r²SCAN run on Ta2Nb2CN (space group P3m1, #156), +2% (0001) biaxial strain, out-of-plane dimension fixed finished: min. optical phonon freq. at Γ (imag. as negative) = 67.26 1/cm
r²SCAN run on ordered Sc0.25In0.25Al0.5N (space group R-3m, #166), at a pressure of 5 GPa finished: V/N = 10 Å³ per atom
LDA run on YNiGe2 (space group R-3m, #166) finished: V/N = 17 Å³ per atom
PET-OMAD-S (machine-learned potential) run on ScAgS2 (space group C2) (remark: without LO-TO splitting) finished: maximum zone-center phonon frequency (no LO-TO splitting) = 318 1/cm
PET-OMAD-S (machine-learned potential) run on ordered Ta0.5Nb0.5 (space group Cmmm, #65) finished: bulk elastic modulus = 161 GPa
HSE06 run on MgZnIn4O8 (space group F-43m), -1.5% uniaxial strain along [111] finished: calculated lowest direct band-gap energy E_dir = 3.261 eV
PBE0 run on Al4SiC4 (space group P63mc, #186), ε_[1-100] = +1%, uniaxial finished: min. optical phonon freq. at Γ (imag. as negative) = 84.61 1/cm
r²SCAN run on nickel diphosphide (NiP2) (space group Pnnm, #58) finished: DOS near E_F (about ±0.2 eV) = 0.206 states/eV per atom, Voigt–Reuss–Hill shear modulus = 99.16 GPa, polycrystalline Young's modulus (Hill) = 244.5 GPa, energy relative to the pyrite phase = -12.15 meV atom⁻¹, polycrystalline Poisson's ratio ν (Hill average) = 0.233, polycrystalline longitudinal sound velocity = 7.637 km s⁻¹
PET-OMAD-S (machine-learned potential) run on L12 TiAl3 (space group Pm-3m), +1% uniaxial strain along [110], other dimensions held finished: min. optical phonon freq. at Γ (imag. as negative) = 246.1 1/cm
PBEsol run on Pb3Hg3Se5Te (space group P3m1) (remark: without LO-TO splitting) finished: maximum zone-center phonon frequency (no LO-TO splitting) = 169 1/cm
PBEsol run on LaBi2As (space group C2/m, #12) finished: DOS near E_F (about ±0.4 eV) = 0.552 states/eV per atom, ω_max(Γ) of the simulation cell = 121.5 1/cm
r²SCAN run on ordered Hf0.5Zr0.5O2 (space group P-421m, #113) finished: min. optical phonon freq. at Γ (imag. as negative) = 96.35 1/cm, mean phonon thermal conductivity κ_ph at a temperature of 300 K = 16.45 W m⁻¹ K⁻¹, κ_L (⊥ c, 300 K) = 14.82 W m⁻¹ K⁻¹, κ_L,c(300 K) = 19.70 W m⁻¹ K⁻¹, Tr(κ_L)/3 at room temperature with zero isotopic mass variance = 16.57 W m⁻¹ K⁻¹
PBEsol run on ordered Cd0.4Hg0.6S0.2Te0.8 (space group Cm, #8), ε_[010] = -1.6%, uniaxial finished: min. optical phonon freq. at Γ (imag. as negative) = 19.19 1/cm
r2SCAN+rVV10 run on Ti2Ru3In (space group P4/mmm, #123) finished: ΔH_f = -0.6 eV atom⁻¹
r²SCAN run on YScAs2 (space group R-3m, #166), in the YScSb2 lattice finished: nearest-neighbor distance averaged over all atoms = 3.001 angstrom, As-site bond length averaged over the 6 nearest neighbours = 3.027 angstrom
PBEsol run on HfZr2PtS8 (space group C2/m, #12) (remark: doubtful: the gap is so narrow that the bands may be inverted) finished: effective mass of electrons = 0.41 m₀
PBEsol run on ordered In0.75Ga0.25Sb0.25P0.25As0.5 (space group Cm, #8) finished: Voigt–Reuss–Hill shear modulus = 26.57 GPa, polycrystalline Young's modulus (Hill) = 68.74 GPa, ω_max(Γ) of the simulation cell = 308.3 1/cm, mixing energy relative to In3GaP2As2 and In3GaSb2As2 in the Cm structure = 27.16 meV atom⁻¹, polycrystalline Poisson's ratio ν (Hill average) = 0.294, Vickers hardness H_V from an empirical formula = 4.012 GPa
PBEsol run on ordered In0.25Ga0.5Al0.25As0.75P0.25 (space group Cm, #8) finished: ω_max(Γ) of the simulation cell = 388.6 1/cm, mixing energy relative to InGa2AlP4 and InGa2AlAs4 in the P-42m structure = 4.999 meV atom⁻¹
PBEsol run on ordered ZnSe0.4S0.4Te0.2 (space group Imm2, #44) (remark: doubtful) finished: total (electronic + ionic) dielectric constant = 10
r²SCAN run on In3Al4P7 (space group R3m, #160) finished: V/N = 23 Å³ per atom
PBEsol run on CaBeSi2As4 (space group I-4) finished: elastic stiffness coefficient c13 = 55.69 GPa, elastic stiffness coefficient c33 = 64.47 GPa, elastic stiffness coefficient c44 = 12.45 GPa, polycrystalline Poisson's ratio ν (Hill average) = 0.438, polycrystalline longitudinal sound velocity = 4.412 km s⁻¹, polycrystalline shear wave velocity = 1.462 km s⁻¹
mTASK run on TiSn3S6Te2 (space group P3m1, #156), ε_[11-20] = -3%, uniaxial finished: DOS near E_F (about ±0.4 eV) = 0.195 states/eV per atom
PBEsol run on B2 RuGa finished: DOS near E_F (about ±0.4 eV) = 0.842 states/eV per atom, Voigt–Reuss–Hill shear modulus = 103.1 GPa, polycrystalline Young's modulus (Hill) = 268.6 GPa, elastic stiffness coefficient c11 = 328.7 GPa, elastic stiffness coefficient c12 = 176.2 GPa, elastic stiffness coefficient c44 = 126.2 GPa
DD-RSH-CAM run on CBrN (space group Pmmn, #59), at a pressure of 2 GPa finished: calculated lowest direct band-gap energy E_dir = 8.246 eV
r²SCAN run on ScRuZn2 (space group I4/mmm, #139) finished: electrical resistivity at 300 K = 15 uOhm cm
r²SCAN run on LuGeNO2 (space group Imma, #74) finished: min. optical phonon freq. at Γ (imag. as negative) = -111.8 1/cm
SevenNet-l3i5 (machine-learned potential) run on Mg6NPSb2 (space group Fm-3m, #225) finished: V/N = 20 Å³ per atom
PBEsol+SOC run on LaPdMnGe2 (space group I-4m2, #119), at a pressure of 10 GPa finished: DOS near E_F (about ±0.2 eV) = 0.602 states/eV per atom, maximum site-projected spin moment = 3.124 μ_B, maximum absolute m_orb over all atomic sites = 0.009 μ_B
r²SCAN run on Ti2NiH2 (space group I4/mmm, #139) finished: ΔH_f = -0.4 eV atom⁻¹
r²SCAN run on ordered Ga0.5Al0.5Sb (space group Pmc21, #26) finished: hole eff. mass (directional harmonic avg.) = 0.161 m₀
HSE06 run on ordered AlTlS0.5Se1.5 (space group P3m1, #156), under biaxial strain of -3% in the (0001) plane finished: calculated band gap = 0.2 eV
MACE-MPA-0 (machine-learned potential) run on ordered LaIn0.5Ga1.5Al2 (space group Amm2, #38) finished: Voigt–Reuss–Hill shear modulus = 31.24 GPa, polycrystalline Young's modulus (Hill) = 81.24 GPa, ω_max(Γ) of the simulation cell = 291.5 1/cm, mixing energy relative to LaGa2Al2 and LaIn2Al2 in the I4/mmm structure = -0.529 meV atom⁻¹, polycrystalline Poisson's ratio ν (Hill average) = 0.300, polycrystalline longitudinal sound velocity = 4.460 km s⁻¹